Computed values

crystal, symmetry, system, functional, lowest optical phonon at the zone centre (negative if imaginary) [cm⁻¹]
Cu4NH, P-43m, "+2.4% biaxial strain parallel to (001), zero out-of-plane strain", PET-OMat-S (machine-learned potential), 56.98